CoPtPd (P3m1); WC; electronic density of states near the Fermi level (within about 0.2 eV) 1.043 states/eV per atom; average electron speed at the Fermi level 3.869 10⁵ m/s; spin polarization near E_F -63.16 %; largest local magnetic moment (spin contribution) 1.993 μ_B